DFT results

The reaction Cl* + H* → HCl(g) (recombinative desorption; both atoms leave one Ge atom) with both atoms from the first of two neighbouring top atoms that aren't dimerised (GeH-Cl and GeH-H) on otherwise H-covered Ge(001)-(2×1) with an in-plane strain of −3.0% (2.41 nm² cell) was studied in transition-state theory on HSE06-D3(BJ)//r2SCAN+rVV10 (remark: r2SCAN+rVV10 missed its lab check on barriers), where its log10 of the rate constant of crossing the barrier in s⁻¹ (300 °C) equals -2.8, its log10 of the rate constant of crossing the barrier in s⁻¹ (400 °C) equals -0.3 and its log10 of the rate constant of crossing the barrier in s⁻¹ (500 °C) equals 1.5. Within DD-PBE0 on HSE06 geometries, a nitrogen-on-aluminum antisite defect in wurtzite AlN (P6_3mc, No. 186) (charge +3, spin 1/2, about Cs symmetry, nucleus: N with 4 Al at 1.86 to 1.91 Å, 2.9 Å from the atom with the most spin, mean of 2 alike) is found to have an isotropic ¹⁴N hyperfine coupling a of 3.52 MHz, an axial ¹⁴N hyperfine coupling b (A∥ = a + 2b) of 2.29 MHz, a quadrupole coupling eQVzz/h of ¹⁴N of -0.07 MHz and a net spin on the atom (in its Voronoi cell) of 0.039 electrons. MoO2Cl2 adsorbed on wurtzite-type CoO(0001) surface with a bridging OH coverage of 5.7 nm⁻² (model of the native oxide of Co) (1.40 nm² cell, gas at 10 Pa) was studied in transition-state theory on HSE06-D3(BJ)//r2SCAN+rVV10 (remark: not checked against measurements; includes a rearrangement of the surface), where its log10 of the equilibrium fractional coverage by the intact molecule, ignoring reactions (250 °C) equals 0.0. The band of the symmetric C-H stretch of CH3 bonded to Si (3 modes per cell) at the reacting site after the step Si-H* + SiMe3Cl → Si-SiMe3* + HCl on Si(100)-(2×1) with the dangling bond of each dimer atom saturated by H (1.2 nm² cell) was studied in DFT (PBEsol) (remark: not checked against measurements; the product may have lower forms), where its infrared intensity (per cell, field normal to the surface) equals 6.5 km/mol. A Hf atom (in Cl3HHfInO2; bonded to O and 3 Cl, and to O of the surface) of the adsorbed product of the step In-O-H* + HfCl4 → In-O-HfCl3* + HCl (earlier: InMe3 binds at O-H and loses Me as CH4, then H2O replaces the grafted group's Me with OH, releasing CH4 (twice)) on α-cristobalite SiO2(101) with 4.9 single silanols per nm² (coverage 0.61 per nm²) was studied in r2SCAN ΔSCF on r2SCAN+rVV10 geometries (remark: not checked against measurements; the product may have lower forms; less sure for a transition metal in a compound), where its core-level Hf 4f7/2 binding-energy shift (relative to Hf bonded to 4 Cl in gaseous HfCl4) equals -1.46 eV, its initial-state part of the Hf 4f7/2 shift (relative to Hf bonded to 4 Cl in gaseous HfCl4) equals -0.84 eV and its final-state (screening) part of the Hf 4f7/2 shift (relative to Hf bonded to 4 Cl in gaseous HfCl4) equals -0.62 eV. Within HSE06 on r2SCAN geometries, a Zn atom (bonded to 4 O; 3.98 Å from the defect) at an O vacancy holding one H (charge +1; as H on metal; the missing O was bonded to 2 In and 1 Zn; nearest metals In at 2.0 Å, Zn at 2.1 Å, In at 2.2 Å, In at 3.1 Å and Zn at 3.7 Å) in amorphous In-Zn-O with In:Zn = 1:1 (remark: such values missed their lab check; a learned potential made the glass) is found to have a quadrupole coupling C_Q of ⁶⁷Zn of 10.9 MHz. Within LDA + Landauer transport, the Σ13 (510)[001] symmetric tilt grain boundary in CsCl-type RuAl (remark: the same calculation in r2SCAN missed its lab check on pure metals' clean boundaries; its magnetic state is unsure) is found to have a specific resistance of 0.606 fΩ m², a mean electron reflection probability of 43.8 % and a Landauer conductance per area of 0.7233 ×10¹⁵ S/m². An In atom (bonded to 5 O; 3.06 Å from the defect) at interstitial H (charge -1; as H on metal; nearest metals In at 1.8 Å, Ga at 2.8 Å, In at 3.1 Å, In at 3.1 Å and Zn at 3.2 Å) in low-density a-InGaZnO4 (ρ = 4.75 g/cm³) was studied in LAK on r2SCAN geometries (remark: such values missed their lab check, which had only other elements; a learned potential made the glass; usually not the lowest form at this charge), where its quadrupole coupling C_Q of ¹¹⁵In equals -264 MHz.